First-principles data

We ran r²SCAN ΔSCF on a Ga atom (neighbours O at 1.83, 1.84 and 1.87 Å; H at 1.65 Å; nearest metal Zn at 3.10 Å; 1.65 Å from the defect) at an O vacancy holding one H (charge +1; as H on metal; the missing O was bonded to 1 Ga and 2 Zn; nearest metals Ga at 1.9 Å, Zn at 2.1 Å, Zn at 2.2 Å, Zn at 3.0 Å and Ga at 3.0 Å) in low-density a-InGaZnO4 (ρ = 5.24 g/cm³) (remark: not checked against measurements; a learned potential made the glass; includes a lasting rearrangement of the glass; without the cell's charged background, about 0.2 eV higher per unit of positive charge) and found that its core-level Ga 2p binding-energy shift (relative to its element's mean in the defect-free film) is 0.38 eV. When the aqueous half-reaction [VO3Cl]²⁻ + H2O + H⁺ + e⁻ ⇌ [VOCl(OH)3]²⁻ is calculated with ωB97M-V/C-PCM//B3LYP-D4 with no outer waters (remark: the same calculation in ωB97M-V/SMD missed its lab check), the standard reduction potential vs SHE is 0.75 V. When vapor-phase Ge(SiH3)4 splitting into neutral Ge(SiH3)3 and SiH3 fragments is calculated with PBE0-D3(BJ)//ωB97X-D3(BJ) (remark: not checked against measurements), the bond dissociation energy at 0 K is 2.93 eV. We ran HSE06 on Sn on Cd's site in wurtzite CdS [P63mc] (remark: a charge may not be stable) and found that its transition level above valence band (+2/+1) is 1.46 eV, its transition level below conduction band (+2/+1) is 0.77 eV, its transition level above valence band (+1/0) is 1.53 eV and its transition level below conduction band (+1/0) is 0.70 eV. When intact adsorbed ZrCl4 on CH3-functionalized a-SiO2 with 4.1 Si-CH3 sites per nm² (coverage 0.69 per nm²) is calculated with r²SCAN on r²SCAN+rVV10 geometries (remark: one small patch, and a learned potential made the glass; at best metastable, as a reacted form is lower), the shift of the vacuum level by the adsorbate (relative to the adsorbate-free surface) is 1.06 eV. We ran r²SCAN on polar orthorhombic (Pca21) ZrO2 ((001) film at -2% biaxial strain, single domain, axis 1 the long one and 3 along the polarization as counted from fluorite) (remark: not checked against measurements) and found that its elastic constant C11 is 438 GPa, its elastic constant C22 is 396 GPa, its elastic constant C33 is 409 GPa, its elastic constant C23 is 148 GPa, its elastic constant C13 is 133 GPa and its elastic constant C12 is 191 GPa. We ran PBEsol ΔSCF on r²SCAN+rVV10 geometries on a Si atom (in C3H7ClSi; bonded to C and Cl, and to 2 Co of the surface) of reacted Si(nPr)Cl3 (split into C3H7ClSi (on Co) and 2 × Cl (on Co)) on bare Co(0001) (coverage 1.19 per nm²) (remark: its lab check passed, but had no case like this; other products may be lower) and found that its core-level Si 2p3/2 binding energy (from the Fermi level, calibrated to one measured line) is 99.96 eV. When the gas-phase ion-pair formation e⁻ + TiPhCl3 → TiPhCl2⁺ (rearranged) + Cl⁻ + e⁻ is calculated with B2GP-PLYP-D3(BJ)//ωB97X-D3(BJ) (remark: not checked against measurements), the thermochemical threshold energy at 0 K is 8.16 eV. We ran r²SCAN with half a core hole on an O atom (of a hydroxyl; neighbours Zn at 1.97 Å (which has 4 O), Zn at 2.07 Å (4 O), Zn at 2.15 Å (4 O); H at 1.006 Å; 1.01 Å from the defect) at interstitial H (charge +1; as a hydroxyl; nearest metals Zn at 2.4 Å, Zn at 2.5 Å, Zn at 2.6 Å, In at 2.7 Å and Zn at 2.8 Å) in amorphous In-Zn oxide (In:Zn = 1:3) (remark: such values missed their lab check; a learned potential made the glass; includes a lasting rearrangement of the glass) and found that its shift of the onset of the O K-edge absorption (relative to the same atom without the defect) is 1.84 eV and its shift of the centroid of the O K-edge absorption (relative to the same atom without the defect) is 1.19 eV. We ran RPBE-D3//r²SCAN+rVV10 on C2H6 adsorbed on H-terminated Si(110), with one H on each top Si atom (coverage 0.80 per nm², intact) (remark: not checked against measurements) and found that its adsorption energy (negative if bound) is -0.18 eV. When gaseous GeOF (name: fluorooxogermanium) is calculated with binary-encounter-Bethe (BEB) theory on Hartree-Fock orbitals with an ωB97M-V threshold (remark: not checked against measurements; its ionization threshold is unsure), the total electron-impact ionization cross section at 12 eV is 0.0832 Å², the total electron-impact ionization cross section at 15 eV is 0.415 Å², the total electron-impact ionization cross section at 20 eV is 1.21 Å², the total electron-impact ionization cross section at 30 eV is 2.77 Å², the total electron-impact ionization cross section at 50 eV is 4.24 Å² and the total electron-impact ionization cross section at 70 eV is 4.74 Å². We ran LAK + Boltzmann transport with a constant mean free path on SrPdSi [#198] (r2SCAN structure) (remark: the same calculation in r2SCAN missed its lab check) and found that its apparent carrier density from the size of the mean Hall coefficient at 295 K is 0.529 ×10²² cm⁻³ and its Hall mobility at 295 K per nm of mean free path is 2.84 cm²/(V s). When a surface Ta atom (bonded to 5 N, and to C of the adsorbate; 0.7 Å below the adsorbate-free surface's top heavy atom) beside intact adsorbed SiMe3(NHSiMe3) on distorted cubic TaN(100) without adsorbates (coverage 0.65 per nm²) is calculated with RPBE ΔSCF on r²SCAN+rVV10 geometries (remark: its lab check passed, but had no case like this; the thin slab distorts; the surface is metastable, as it has a lower form; the slab is probably too thin, so it may be 0.4 eV off; at best metastable, as a reacted form is lower), the core-level Ta 4f7/2 binding-energy shift (relative to the substrate's own line) is -0.13 eV. We ran r²SCAN ΔSCF on r²SCAN+rVV10 geometries on a surface Hf atom (bonded to 7 O, and to Cl of the adsorbate; 1.5 Å below the adsorbate-free surface's top heavy atom) beside the adsorbed product of the step HfCl3* → HfCl2* + Cl* (earlier: HfCl4 dissociates at its bond to Cl) on clean (-111) face of HfO2 in the monoclinic phase (coverage 0.76 per nm²) (remark: its lab check passed, but had no case like this; its calibration, in a metal, may not carry over; the product may have lower forms; less sure for a transition metal in a compound) and found that its core-level Hf 4f7/2 binding energy (from the vacuum level of the adsorbate-free surface, calibrated to one measured line) is 21.60 eV. We ran r²SCAN-D4//ωB97X-D3(BJ) on the gas-phase dissociative electron attachment e⁻ + Co(CO)(NO)(CNMe) → Co(CO)(NO)⁻ + CNMe (CNMe: methyl isocyanide) (remark: not checked against measurements) and found that its thermochemical threshold energy at 0 K is 0.44 eV. We ran RPBE-D3//r²SCAN+rVV10 on BCl2/hydroxylated α-Al2O3(0001), bridging OH density 15.3 nm⁻² (coverage 0.73 per nm², intact) (remark: not checked against measurements) and found that its adsorption energy (negative if bound) is -1.54 eV. We ran ωB97M-V//ωB97X-D3(BJ) on dissociative electron ionisation of an isolated IrHCl molecule giving neutral IrCl, H⁺ and 2 outgoing electrons (remark: not checked against measurements) and found that its thermochemical threshold energy at 0 K is 16.28 eV. We ran r²SCAN+rVV10 on AlMe2Cl adsorbed on the bare GaN(10-10) surface (coverage 1.01 per nm², intact) (remark: at best metastable, as a reacted form is lower in r2SCAN+rVV10) and found that its deformation energy of the surface is 0.33 eV, its deformation energy of the adsorbate is 1.00 eV, its interaction energy of the deformed adsorbate and surface is -4.27 eV and its nonlocal dispersion term of the adsorption energy is -0.42 eV. When wurtzite GaN with Mg on 8.33% of the cation sites and Hf on 8.33% of the cation sites (stress-free, one quasi-random Ga40Mg4Hf4N48 cell, single domain) is calculated with r²SCAN+rVV10 (remark: not checked against measurements), the piezoelectric constant e33 is 1.25 C/m², the piezoelectric constant e31 is -0.50 C/m², the piezoelectric constant e15 is -0.30 C/m² and the piezoelectric constant e31,f of a clamped film is -0.91 C/m². We ran PBEsol on random substitution of molybdenum by silicon in MoSi2 [#139] (12.2 per 100 lattice sites, or 37% of the Mo sites) (remark: the lattice partly rebuilt itself on relaxing) and found that its density of states at the Fermi level is 0.33 states/(eV atom). When polar orthorhombic ZrO2 with Ge substituting for 6.25% of the cations (clamped to the polar phase's (001) plane at -2% biaxial strain, in its own lowest orientation, one quasi-random Zr30Ge2O64 cell) is calculated with r²SCAN (remark: not checked against measurements), the energy relative to the polar Pca21 film is -5.3 meV per formula unit. We ran HSE06 + one-dimensional multiphonon theory on an interstitial nitrogen atom complexed with an interstitial hydrogen atom in 4H-SiC (net spin 1 μB at charge +1 and 0 μB at charge 0) (remark: other routes probably dominate; such values missed their lab check badly, and real capture can be far faster) and found that its direct multiphonon capture cross-section at 300 K (electron capture at charge +1) is 1.6e-24 cm², its direct multiphonon capture cross-section at 150 K (electron capture at charge +1) is 1.8e-24 cm², its direct multiphonon capture cross-section at 450 K (electron capture at charge +1) is 3.6e-24 cm², its direct multiphonon capture coefficient at 300 K (electron capture at charge +1) is 3.1e-17 cm³/s and its activation energy of the capture cross-section near 300 K (electron capture at charge +1) is 0.03 eV. We ran binary-encounter-Bethe (BEB) theory on Hartree-Fock orbitals with an ωB97M-V threshold on gaseous Mo(MeCp) (name: (methylcyclopentadienyl)molybdenum) (remark: not checked against measurements; Hartree-Fock's electronic state may differ from DFT's) and found that its total electron-impact ionization cross section at 50 eV is 18.4 Å², its total electron-impact ionization cross section at 70 eV is 19.1 Å², its total electron-impact ionization cross section at 100 eV is 18.4 Å², its total electron-impact ionization cross section at 200 eV is 14.4 Å², its total electron-impact ionization cross section at 500 eV is 8.40 Å² and its total electron-impact ionization cross section at 1000 eV is 5.08 Å². When a substitutional technetium impurity in cubic diamond (C) (in its lowest form at each charge) is calculated with r²SCAN, the relaxation volume (charge 0) is 13.4 Å³, the slope of the formation energy with tensile biaxial strain in the (001) plane (charge 0, minimum over orientations) is -700 meV/%, the slope of the formation energy with tensile biaxial strain in the (001) plane (charge 0, maximum over orientations) is -625 meV/%, the slope of the formation energy with tensile strain under uniaxial stress along [110] (charge 0, minimum over orientations) is -345 meV/% and the slope of the formation energy with tensile strain under uniaxial stress along [110] (charge 0, maximum over orientations) is -309 meV/%.